Simulation summary

At the TM level, VRhSb (F-43m) (at 5 GPa) shows a magnetic moment of 0.3 μB per atom.
According to r2SCAN meta-GGA, Ir₁₀CoNi (I4/mmm, No. 139) has a magnetic moment of 0.3 μB per atom.
According to GGA-PBEsol, CaLaZnIn (Imm2, No. 44) has a calculated band gap of 0.0 eV.
According to evGW0@PBEsol, HfPt4S10 (C2/m) has a calculated band gap of 1.6 eV.
At the BEEF-vdW level, Ba4Pt2ZnCuSb4 (Imm2) (-3% uniaxial strain along [001]) shows a calculated band gap of 0.0 eV.
According to GGA-PBEsol, YScInAl (P4mm, No. 99) has a calculated band gap of 0.0 eV.
According to rev-vdW-DF2, copper(I) dicyanamide (Cmcm, No. 63) has a calculated lowest direct band-gap energy E_dir of 2.359 eV.
At the AM05 level, PdCd (Pm3̄m, No. 221) (in the PdIn lattice) shows an electronic density of states near the Fermi level (within about 0.2 eV) of 0.408 states/eV per atom.
At the WC level, WPd2 (Immm) shows an electronic density of states near the Fermi level (within about 0.2 eV) of 0.570 states/eV per atom and an average Fermi velocity of 4.957 10⁵ m/s.
According to r2SCAN meta-GGA, KClF₂ (R3̄m, No. 166) has a direction-averaged optical dielectric constant of 2.038, an orientationally averaged refractive index in the long-wavelength limit of 1.427 and a double refraction (ne − no) of 0.268.
At the HSE06 hybrid DFT level, fluorite-type PtSn2 (Fm-3m) (remark: without LO-TO splitting) shows a highest optical phonon frequency at Γ of 147 cm⁻¹.
At the GGA-PBEsol level, MgSn₃S₂Se₂ (R3m, No. 160) shows a lowest optical-branch frequency at the BZ center (negative for an imaginary mode) of 46.28 cm⁻¹.
At the HISS level, Heusler FeCo₂Ge shows an electronic density of states near the Fermi level (within about 0.2 eV) of 0.112 states/eV per atom, a spin polarization near the Fermi level of 90.49 % and a maximum site-projected spin moment of 3.360 μ_B.
At the DFT-LDA level, Bi₄Te₄SeS (P2/m, No. 10) shows a ΔHf of -0.3 eV/atom.
According to v2-sregTM, Ta₂Nb₃TiC₆ (P3m1, No. 156) has an electronic density of states near the Fermi level (within about 0.4 eV) of 0.335 states/eV per atom.
According to optB88-vdW, hexagonal close-packed iridium (biaxial ε∥ = +3.6%, (112̄0) plane) has a lowest optical-branch frequency at the BZ center (negative for an imaginary mode) of 91.37 cm⁻¹.
At the Stillinger-Weber (force field) level, HgZnCd₂Te₄ (Pmm2, No. 25) shows a shear modulus (VRH average) of 18.53 GPa, a Hill-averaged Young's modulus of 48.88 GPa, a highest Gamma-point phonon wavenumber of the calculated cell of 258.3 cm⁻¹, an alloy formation enthalpy from the Pmm2 parent compounds HgZn₃Te₄ and HgCd₃Te₄ of 4.710 meV/atom, a Hill-averaged Poisson ratio of 0.319 and a longitudinal wave velocity of the polycrystalline aggregate of 3.296 km/s.
At the SG4 level, CuAgAl2Se2Te2 (P1) shows an average volume per atom of 25 Å3/atom.
According to PBEsol+D3(BJ), Bi2OSe2 (Cmc21) has an orientationally averaged effective hole mass (harmonic average) of 0.667 m_e.
At the r2SCAN meta-GGA level, Ni₂AuGa (Cmmm, No. 65) shows an electronic density of states near the Fermi level (within about 0.2 eV) of 0.536 states/eV per atom, an average Fermi velocity of 4.235 10⁵ m/s, an orientationally averaged unscreened plasma frequency of 4.929 eV and a direction-averaged ρλ of 10.09 10⁻¹⁶ Ω m².
According to GGA-PBEsol, Sr₂Y₂O₅ (C2/m, No. 12) (in the Sr₂Sc₂O₅ lattice) (remark: without LO-TO splitting) has a highest optical phonon frequency at Γ of 700 cm⁻¹.
According to GGA-PBEsol, α-boron (-1.5% axial strain in the [112̄0] direction) (remark: without LO-TO splitting) has a highest optical phonon frequency at Γ of 1190 cm⁻¹.
At the G0W0+BSE level, AlN (F-43m) (+2.25% shear strain between [110] and [001]) shows a refractive index at 589 nm including excitonic effects of 2.234. Measurements on unstrained AlN (phase not stated) find a refractive index of 2.2 (visible light).
At the SCAN+rVV10 level, AgZnInS₃ (Cm, No. 8) shows a ΔHf of -0.7 eV/atom.